With GGA-PBEsol, we obtain for TaNbV (space group Imma) a volume per atom of 16.4 Å³/atom. Calculations on the V-Mg compound V5Mg (space group Cmmm) with r²SCAN yield a formation energy from the elements of 0.21 eV per atom. Calculations on Ga4AlBN6 (space group R3) with DFT-LDA yield a calculated electronic band gap of 2.83 eV. With HSE, we obtain for the Mn-Co-Al compound Mn2CoAl (space group F-43m) (shear strain of +4.5% between the [110] and [001] directions) (remark: doubtful: the run may have ended in a false, metastable or unconverged electronic or spin state) a highest spin moment of any atom of 3.807 μ_B. Calculations on sodium lutetium oxide (NaLuO2) (space group P63/mmc) (ε_[1-100] = -2%, uniaxial) with HLE17 yield a calculated electronic band gap of 5.58 eV. Calculations on the Ti-Hf-Ga-Al compound TiHfGaAl (space group Pmmm) (using the TiNbGaAl cell parameters) with HSE (remark: without LO-TO splitting) yield a highest phonon wavenumber at q = 0 (without LO–TO splitting) of 341 1/cm. Calculations on the Nb-W compound Nb3W5 (space group Pmm2) with r²SCAN yield a formation energy from the elements of 0.08 eV per atom. With GGA-PBEsol, we obtain for the Y-In-Zn compound Y4InZn (space group P4/mmm) (using the Y4AuZn cell parameters) a calculated electronic band gap of 0.00 eV. Calculations on hafnium nickel silicide (HfNi2Si2) (space group I4/mmm) (+2% uniaxial deformation along [001], cell otherwise fixed) with GGA-PBEsol yield a density of electronic states g(E) within roughly 0.2 eV on either side of the Fermi level of 0.572 states/eV per atom, a direction-averaged ω_p of 5.251 eV, an ab-plane unscreened plasma frequency of 4.542 eV, a ħω_p,c of 6.439 eV, a ⟨ρλ⟩ (orientational average) of 9.833 10⁻¹⁶ Ω m² and a ρ_0λ within the basal plane of 12.04 10⁻¹⁶ Ω m². With PET-OMat-S (machine-learned potential), we obtain for tantalum titanium indium boride (TaTi2InB) (space group P4/mmm) a C44 of 52.52 GPa, a Poisson's ratio (Voigt–Reuss–Hill average) of 0.283, a longitudinal sound velocity v_l (polycrystalline) of 5.431 km s⁻¹, a v_t (polycrystal) of 2.987 km s⁻¹ and a θ_D from elastic constants of 389.6 K. Calculations on bismuth oxytelluride (space group I4/mmm) (+0.8% equibiaxial strain in (001)) with GGA-PBEsol yield a volume per atom of 20.0 Å³/atom. With HISS, we obtain for β-zirconium monosilicide (space group Cmcm) (+1% equibiaxial strain in (010)) (remark: doubtful) an avg. Fermi velocity v_F of 5.554 10⁵ m/s. With r²SCAN, we obtain for the Nb-V-Mn compound Nb2VMn3 (space group P4/mmm) (+1% equibiaxial strain in (110)) (remark: without LO-TO splitting) a highest phonon wavenumber at q = 0 (without LO–TO splitting) of 337 1/cm. Calculations on Sn5S2SeTe2 (space group C2/m) with GGA-PBEsol yield a calculated electronic band gap of 0.00 eV. With PET-OMAD-S+D3(BJ) (machine-learned potential), we obtain for cesium rubidium gold antimonide (CsRb2Au3Sb2) (space group R-3m) a volume per atom of 29.8 Å³/atom. Calculations on inverse Heusler GaNiCo2 with HSEsol yield a volume per atom of 11.4 Å³/atom. Calculations on Mo2WS5Te (space group P3m1) (-0.5% equibiaxial strain in (0001)) with r2SCAN+D3(BJ) (remark: doubtful: the gap is so narrow that the bands may be crossed or inverted) yield a calculated electronic band gap of 0.11 eV. With HSE, we obtain for pyrite-type cadmium peroxide (remark: without LO-TO splitting) a highest phonon wavenumber at q = 0 (without LO–TO splitting) of 950 1/cm. With GGA-PBEsol, we obtain for TiSi2C3 (space group P63mc) (ε_[0001] = +2%, uniaxial) an E(ε) − E(0) of 5.259 meV per atom and a σ_uniaxial (tensile > 0) of 7.599 GPa. Calculations on potassium sodium gold telluride (KNaAu2Te2) (space group P-3m1) with DFT-LDA (remark: doubtful: it includes the strain energy of another functional's geometry) yield a formation energy from the elements of -0.52 eV per atom. Calculations on Sc2ZrZn3 (space group P4/mmm) with HSE yield a calculated electronic band gap of 0.00 eV. Calculations on calcium magnesium sulfide (CaMgS2) (space group R-3m) with r²SCAN yield a volume per atom of 20.2 Å³/atom. Calculations on niobium subcarbide (space group P42/mnm) with DFT-LDA yield a calculated electronic band gap of 0.00 eV. Experiment gives NbC0.5 (alloy, orthorhombic) a band gap of 0 eV (a metal, no gap). Calculations on nickel arsenide (Ni2As) (space group Fm-3m) with AM05 (remark: without LO-TO splitting) yield a highest phonon wavenumber at q = 0 (without LO–TO splitting) of 272 1/cm. Calculations on Mg2CdS2Se (space group Imm2) with PBEsol+U yield an effective mass of electrons of 0.20 m_e. With r²SCAN, we obtain for ZnV2N4 (space group Fd-3m) a mass density of 5.302 g/cm3, a mean distance to the closest neighbouring atom of 1.957 Å, a unit cell dimension a of 8.240 Å and a mean bond length between the V site and its 6 nearest neighbours of 1.967 Å. With MACE-MPA-0 (machine-learned potential), we obtain for strontium calcium lead telluride (Sr2CaPbTe4) (space group P2/m) (ε_[001] = +0.5%, uniaxial) a volume per atom of 36.2 Å³/atom. With r²SCAN, we obtain for tetragonal silicon(IV) sulfide a calculated minimum direct band gap of 3.699 eV. Calculations on Hg2GeSiBi4 (space group I-4) with r2SCAN+SOC yield a density of electronic states g(E) within roughly 0.2 eV on either side of the Fermi level of 0.150 states/eV per atom. Calculations on MgSn8 (space group I4/mmm) with r²SCAN yield a minimum optical phonon frequency ω_min at the Γ point (imaginary modes negative) of -34.61 1/cm. With GGA-PBEsol, we obtain for the Cu-Sn compound Cu2Sn3 (space group P-3m1) a calculated electronic band gap of 0.00 eV. With r²SCAN, we obtain for AlGa2InAs2P2 (space group P2) an average ε_∞ of 9.785 and a long-wavelength refractive index n_∞ averaged over polarisation directions of 3.128.